Calculated properties

Q: What does LDA give for Cs2HgF4 (I4/mmm)?
A: The cell volume per atom is 20.7 Å3/atom.

Task: estimate the PBEsol result for beta-Zr2N2S (4.5 GPa).
Answer: change in cell volume -2.444 %

Q: What does HSE06@PBE give for Sn5MgO6 (#99) ((001) biaxial strain, ε = -1.5%)?
A: The calculated bandgap energy is 0.91 eV.

Q: What does LDA give for SnSiGe (Cm) (remark: doubtful: it includes the strain energy of another functional's geometry)?
A: The E_form is 0.09 eV/atom.

Q: What does PBEsol give for NbVO4 (#113) ((110) in-plane biaxial strain of -2.4%, no out-of-plane cell relaxation)?
A: The average nearest-neighbor distance is 1.927 Å, the min. Nb–1NN distance is 1.937 Å and the maximum distance from Nb to its first-shell neighbors is 2.028 Å.

When unstrained Cu2O (Pn-3m) is measured, the band gap is 2.17 eV.
Task: estimate the GW (G₀W₀@PBE) result for Cu2O (Pn-3m) (+3% uniaxial strain along [111]) (remark: doubtful: the result may have an error that comes from the set-up or the analysis).
Answer: calculated bandgap energy 1.04 eV

Q: What does SevenNet-0 (machine-learned potential) give for TaNb3C2N2 (C2/m)?
A: The cell volume per atom is 11.2 Å3/atom.

Q: What does LDA give for CuAu-type Ga0.5In0.5P ((001) biaxial strain, ε = +2.4%)?
A: The cell volume per atom is 22.7 Å3/atom.

Task: estimate the PBE+D3(BJ) result for Al4B4N4As3P (#187) ((0001) biaxial strain, ε = +4.5%).
Answer: lattice constant a 6.741 Å, unit cell dimension c 6.459 Å, mass per unit volume 3.024 g cm⁻³, average nearest-neighbor distance 1.931 Å, min. As–1NN distance 1.949 Å and maximum distance from As to its first-shell neighbors 1.975 Å

Q: What does PET-OMat-S (machine-learned potential) give for NiCo4Rh (#8)?
A: The cell volume per atom is 11.5 Å3/atom.

Q: What does PBE give for InBN2 (P-4m2) (+0.5% uniaxial strain along [110])?
A: The cell volume per atom is 10.2 Å3/atom.

Q: What does GW (G₀W₀@PBE) give for Al2GaP3 (#156)?
A: The calculated bandgap energy is 2.23 eV.

Task: estimate the PBE result for TaCa2ScO6 (#25).
Answer: average electron effective mass 0.92 m_e

Q: What does r2SCAN+D3(BJ)-ATM give for MoSeTe (#160)?
A: The static relative permittivity is 15.3.

Task: estimate the PW91 result for ordered Ta0.4Nb0.6N (#166).
Answer: N(E) within ~0.2 eV of EF 0.463 states/eV per atom

Task: estimate the HSEsol result for SiGe (P3m1).
Answer: calculated smallest direct gap 1.181 eV

Task: estimate the LDA result for MoSTe (#164) ((0001) biaxial strain, ε = +1.6%).
Answer: strain energy per atom 7.231 meV/atom and half-trace of the in-plane stress tensor (compression negative) 3.410 GPa

Task: estimate the vdW-DF result for VNiO3 (#63).
Answer: N(E) within ~0.2 eV of EF 0.705 states/eV per atom, spin polarization near the Fermi level 9.14 % and largest atomic spin magnetic moment 1.396 Bohr magnetons

Q: What does SevenNet-l3i5+D3(BJ) (machine-learned potential) give for Ba2GaTaO6 (Fm-3m)?
A: The cell volume per atom is 13.3 Å3/atom.

Q: What does GFN1-xTB (tight binding) give for Ga3P2As (#115) (uniaxial strain ε = +0.75% along [100])?
A: The strain energy per atom is 0.375 meV/atom and the uniaxial tensile stress (negative in compression) is 0.694 GPa.

Task: estimate the PBEsol result for Co4WTa (#216) (moments aligned ferromagnetically).
Answer: magnetic moment per atom 0.21 μB/atom

Task: estimate the r2SCAN result for BeBr2 (P3121).
Answer: calculated smallest direct gap 5.880 eV

Task: estimate the SevenNet-0 (machine-learned potential) result for ordered Cd0.75Hg0.25S0.75Se0.25 (#156).
Answer: lowest ω_opt(Γ) (< 0 if imaginary) 24.90 cm-1

Task: estimate the PBE result for Zr2LaKO6 (#38).
Answer: cell volume per atom 14.5 Å3/atom